Simulation summary

At the r2SCAN+rVV10 shifted to the HSE06 gap level, Tl₃BiSc₂Te₆ [C2/m] shows a 589 nm refractive index for polarization 38° off the c-axis of 4.88, a refractive index n along [010] at λ = 589 nm of 5.03 and a refractive index at 589 nm in a direction 21° from the a axis of 5.66.
At the r2SCAN+rVV10 shifted to the HSE06 gap level, Sr₂SnS₄ [P2₁/m] shows a refractive index n along [010] at λ = 589 nm of 2.28, a refractive index at 589 nm in a direction 3° from the a axis of 2.31 and a refractive index at 589 nm for light polarized nearly perpendicular to the ab plane of 2.33.
At the r2SCAN+rVV10 shifted to the HSE06 gap level, KCaSmBr₆ [P3̄1c] shows a refractive index perpendicular to the c axis at 589 nm of 1.78 and a real part of the refractive index for E ∥ c at 589 nm of 1.77.
According to r2SCAN+U shifted to the HSE06 gap, Ba2CoRuO6 [C2/m] has a refractive index n along [010] at λ = 589 nm of 2.47, a 589 nm refractive index for polarization 23° off the c-axis of 2.57 and a refractive index at 589 nm in a direction 44° from the a axis of 3.26.
According to r2SCAN+U shifted to the HSE06 gap, MgFeAs₂O₇ [P2₁/c] has a 589 nm refractive index for polarization 52° off the c-axis of 1.78, a refractive index at 589 nm in a direction 28° from the a axis of 1.82 and a refractive index n along [010] at λ = 589 nm of 1.83.
According to r2SCAN shifted to the HSE06 gap, BaSi(AsO₄)₂ [C2/m] has a refractive index at 589 nm in a direction 7° from the a axis of 1.72, a refractive index n along [010] at λ = 589 nm of 1.73 and a refractive index at 589 nm for light polarized nearly perpendicular to the ab plane of 1.77.
At the r2SCAN+rVV10 shifted to the HSE06 gap level, C₁₂H₁₂N₈NiO [P1̄] shows a 589 nm refractive index for polarization 27° off the c-axis of 1.60, a refractive index at 589 nm in a direction 25° from the a axis of 1.69 and a refractive index n at 39° from [010] (λ = 589 nm) of 1.77.
According to r2SCAN+rVV10 shifted to the HSE06 gap, CsAuThTe3 [Cmcm] has a refractive index along the a axis at 589 nm of 3.42, a refractive index n along [010] at λ = 589 nm of 3.07 and a real part of the refractive index for E ∥ c at 589 nm of 3.41.
At the r2SCAN shifted to the HSE06 gap level, YBiO₄ [P2₁/c] shows a 589 nm refractive index for polarization 39° off the c-axis of 2.34, a refractive index n along [010] at λ = 589 nm of 2.35 and a refractive index at 589 nm in a direction 46° from the a axis of 2.45.
At the r2SCAN shifted to the HSE06 gap level, Cs₂PbTa₂O₇ [Imm2] shows a refractive index along the a axis at 589 nm of 2.11, a refractive index n along [010] at λ = 589 nm of 2.14 and a real part of the refractive index for E ∥ c at 589 nm of 2.10.
According to r2SCAN shifted to the HSE06 gap, K3Tl3PtO8 [R-3m] has a refractive index perpendicular to the c axis at 589 nm of 2.44 and a real part of the refractive index for E ∥ c at 589 nm of 2.04.
According to r2SCAN+U shifted to the HSE06 gap, MgInVO₄ [P4₁22] has a refractive index perpendicular to the c axis at 589 nm of 2.08 and a real part of the refractive index for E ∥ c at 589 nm of 2.01.